DFT results

| Compound | Space group | Case | Theory | Result |
|---|---|---|---|---|
| tetragonal HfGeSi₂O₈ | I4̄m2, tetragonal | - | GGA-PBE | lowest optical phonon at the zone centre (negative if imaginary) -78.06 cm⁻¹ |
| D022 titanium trialuminide | - | -2.4% strain applied along the [110] axis | DFT-LDA | lowest optical phonon at the zone centre (negative if imaginary) 205.7 cm⁻¹ |
| tetragonal lanthanum copper oxyselenide (LaCuOSe) | P4/nmm, tetragonal | (001)-plane biaxial strain: +2% | GGA-PBE | lowest optical phonon at the zone centre (negative if imaginary) 24.24 cm⁻¹; mean electronic relative permittivity 8.184; long-wavelength refractive index (mean over directions) 2.861 |
| CdZn3S2Se2 | R3m | - | MACE-MPA-0 (machine-learned potential) | lowest optical phonon at the zone centre (negative if imaginary) 37.22 cm⁻¹ |
| trigonal Pb₄Ta₂O₉ | P3̄m1, trigonal | - | MACE-MPA-0 (machine-learned potential) | lowest optical phonon at the zone centre (negative if imaginary) -144.9 cm⁻¹ |
| trigonal ordered In₀.₅Ga₀.₅Sb | P3m1, trigonal | - | GGA-PBE | lowest optical phonon at the zone centre (negative if imaginary) 59.23 cm⁻¹ |
| trigonal Ga₃Te₂S | P3̄m1, trigonal | - | SevenNet-l3i5 (machine-learned potential) | lowest optical phonon at the zone centre (negative if imaginary) 53.27 cm⁻¹ |
| rhombohedral ordered Mg₀.₂Hg₀.₂Zn₀.₆S | R3m, rhombohedral | - | SevenNet-l3i5+D3(BJ) (machine-learned potential) | lowest optical phonon at the zone centre (negative if imaginary) 28.60 cm⁻¹ |
| monoclinic InGaAlAs₃ | Cm, monoclinic | - | SevenNet-l3i5 (machine-learned potential) | lowest optical phonon at the zone centre (negative if imaginary) 67.49 cm⁻¹ |
| hexagonal HfNbN₂ | P6̄m2, hexagonal | - | GGA-PBEsol | lowest optical phonon at the zone centre (negative if imaginary) 140.8 cm⁻¹ |
| Al3BN4 | P-43m | - | GGA-PBE | lowest optical phonon at the zone centre (negative if imaginary) 333.9 cm⁻¹; mean electronic relative permittivity 4.855 |
| hexagonal ordered In₀.₅Ga₀.₅S | P6̄m2, hexagonal | - | vdW-DF-cx | lowest optical phonon at the zone centre (negative if imaginary) 19.05 cm⁻¹ |
| hexagonal-diamond Ge | P63/mmc | +2.4% biaxial strain in the (0001) plane, other dimensions held | PET-MAD-S 1.6 (machine-learned potential) | lowest optical phonon at the zone centre (negative if imaginary) 61.51 cm⁻¹ |
| NaAgO2 | C2/m | +1.5% shear strain between [010] and [100] | PET-OMat-S (machine-learned potential) | lowest optical phonon at the zone centre (negative if imaginary) 117.3 cm⁻¹ |
| FeSi-type osmium monosilicide | P2₁3, cubic | - | DFT-LDA | lowest optical phonon at the zone centre (negative if imaginary) 121.0 cm⁻¹ |
| hexagonal boron nitride (BN) | P6̄m2, hexagonal | - | optB88-vdW | lowest optical phonon at the zone centre (negative if imaginary) 54.74 cm⁻¹ |